r2SCAN gives SrIr4In6 in I-42m, No. 121 a formation energy per atom of -0.32 eV atom⁻¹.
BEEF-vdW predicts that InHf3Zr2N4 in Cm has a formation energy per atom of -0.79 eV atom⁻¹.
r2SCAN gives RhGe4 in P3_121, No. 152 a formation energy per atom of -0.13 eV atom⁻¹.
r2SCAN-L gives Ir2ZnAl in Fm-3m, No. 225 (remark: doubtful: it includes the strain energy of another functional's geometry) a formation energy per atom of -0.63 eV atom⁻¹.
PET-OMat-S (machine-learned potential) gives IrRh2Pt12 in I4/m, No. 87 a formation energy per atom of 0.00 eV atom⁻¹.
OFR2 predicts that ZrVSb in I4/mmm (remark: doubtful: it includes the strain energy of another functional's geometry) has a formation energy per atom of -0.50 eV atom⁻¹.
HSE06 predicts that Sr4Ca3 in I4/mmm (remark: doubtful: it includes the strain energy of another functional's geometry) has a formation energy per atom of 0.03 eV atom⁻¹.
PET-MAD-S 1.6+D3(BJ) (machine-learned potential) gives a 2D sheet of Hf5SSe8Te in Cm, No. 8 (1-layer) a formation energy per atom of -1.44 eV atom⁻¹.
r2SCAN gives Na4SnSe4 in P-42_1c, No. 114 a formation energy per atom of -1.10 eV atom⁻¹.
r2SCAN+SOC gives BaCu2Si in Pmmn (remark: doubtful: it includes the strain energy of another functional's geometry) a formation energy per atom of -0.29 eV atom⁻¹.
MACE-MPA-0 (machine-learned potential) predicts that BaLaBi in I4/mmm has a formation energy per atom of -0.78 eV atom⁻¹.
SOGGA11 predicts that Zr3TiFe4H4 in Fmm2 has a formation energy per atom of -0.28 eV atom⁻¹.
PET-OMat-S (machine-learned potential) predicts that La2Zn7Ag in Amm2, No. 38 has a formation energy per atom of -0.30 eV atom⁻¹.
MACE-MPA-0 (machine-learned potential) gives Ba3Mg6Pt3Ag2Au in Fmm2, No. 42 a formation energy per atom of -0.56 eV atom⁻¹.
r2SCAN+D4 predicts that Ca2SCl2 in R-3m, No. 166 (remark: doubtful: it includes the strain energy of another functional's geometry) has a formation energy per atom of -2.64 eV atom⁻¹.
r2SCAN gives HfNb2MoC4 in C2/m, No. 12 a formation energy per atom of -0.61 eV atom⁻¹.
PBEsol gives Zr8C5N in Immm, No. 71 a formation energy per atom of -1.00 eV atom⁻¹.
rVV10 predicts that Ta4Se7S in Cm has a formation energy per atom of -0.76 eV atom⁻¹.
r2SCAN+D4 gives ZnAl2SeTe3 in P1, No. 1 a formation energy per atom of -0.65 eV atom⁻¹.
r2SCAN gives SrYAgSSe2 in Cmcm a formation energy per atom of -1.81 eV atom⁻¹.
optB88-vdW predicts that GeSi8C in R3m, No. 160 (remark: doubtful: it includes the strain energy of another functional's geometry) has a formation energy per atom of 0.21 eV atom⁻¹.
rVV10 predicts that AlGaTe2 in Cm, No. 8 (remark: doubtful: it relaxed to a cell whose proportions differ from the given one's by over 8%) has a formation energy per atom of -0.37 eV atom⁻¹.
SG4 predicts that Hf3Zn3N in Fd-3m (remark: doubtful: it includes the strain energy of another functional's geometry) has a formation energy per atom of -0.79 eV atom⁻¹.
PET-OMAD-S (machine-learned potential) gives K4Sr3CdBi4 in I-42m, No. 121 a formation energy per atom of -0.59 eV atom⁻¹.
PET-OMAD-S (machine-learned potential) predicts that NbW4Mo2 in Fmm2, No. 42 has a formation energy per atom of -0.02 eV atom⁻¹.
PET-MAD-S 1.6+D3(BJ) (machine-learned potential) gives Hf5S8Se2 in C2/m, No. 12 a formation energy per atom of -1.83 eV atom⁻¹.
r2SCAN gives BaPdO3 in C2/m, No. 12 a formation energy per atom of -1.65 eV atom⁻¹.
PET-MAD-S 1.6+D3(BJ) (machine-learned potential) gives Te2BiAsCl2 in Cm, No. 8 a formation energy per atom of -0.57 eV atom⁻¹.
PBEsol gives CuAsTe3 in Cmc2_1, No. 36 a formation energy per atom of 0.04 eV atom⁻¹.
PBEsol gives Ca4Mg3 in R-3 a formation energy per atom of -0.06 eV atom⁻¹.
LDA gives B4NP2As in Cm, No. 8 (remark: doubtful: it includes the strain energy of another functional's geometry) a formation energy per atom of -0.26 eV atom⁻¹.
LAK predicts that Mg4TeS3 in Cm, No. 8 has a formation energy per atom of -1.46 eV atom⁻¹.